Formula, Method, Result
"P6_3/mmc Hf(0001) on an I-42m Cu2ZnSiTe4(103) substrate, coincidence cell 3", r²SCAN+rVV10, shortest interatomic distance across the interface 2.54 Å; interfacial dipole -0.314 eV
P4/mmm FePt(100) on a P4_2/nmc HfO2(001) substrate, r²SCAN+rVV10, shortest interatomic distance across the interface 1.98 Å; interfacial dipole -0.587 eV
P6_3/mmc PtSn(10-11) on a C2/m Ga2O3(100) substrate, r²SCAN+rVV10, shortest interatomic distance across the interface 2.23 Å; interfacial dipole 0.326 eV
Fm-3m YSb(100) on P63/mmc BaAgP(10-10), r²SCAN+rVV10, shortest interatomic distance across the interface 2.89 Å; interfacial dipole 0.352 eV
P4_2/mnm Ti2N(110) on a P2_1/c La2SiO5(100) substrate, r²SCAN+rVV10, shortest interatomic distance across the interface 2.01 Å; interfacial dipole 2.45 eV
"C2/c Cu6Sn5(001) on C2/c SrSiO3(100), fit 2", r²SCAN+rVV10, shortest interatomic distance across the interface 1.91 Å; interfacial dipole 1.51 eV
Fm-3m Ag(100) on a P2_1/c NdS2(100) substrate, r²SCAN+rVV10, shortest interatomic distance across the interface 2.71 Å; interfacial dipole -0.456 eV
"Pm-3m RbAu(110) on a Fd-3m Ge(100) substrate, coincidence cell 3", r²SCAN+rVV10, shortest interatomic distance across the interface 2.46 Å; interfacial dipole -2.05 eV
Fd-3m LuIr2(100) on a P4/nmm Ba2OTe(001) substrate, r²SCAN+rVV10, shortest interatomic distance across the interface 2.80 Å; interfacial dipole 2.45 eV
P6_3/mmc AuSn(0001) on a P-3m1 Er2O2Se(0001) substrate, r²SCAN+rVV10, shortest interatomic distance across the interface 2.23 Å
P63/mmc RhTe(10-10) on Pmc21 ScAlN2(110) [wurtzite (10-10)], r²SCAN+rVV10, shortest interatomic distance across the interface 2.06 Å; interfacial dipole 1.36 eV
Pm-3m FeRh(100) on Pm-3m Mg3NF3(100), r²SCAN+rVV10, shortest interatomic distance across the interface 2.18 Å; interfacial dipole 1.17 eV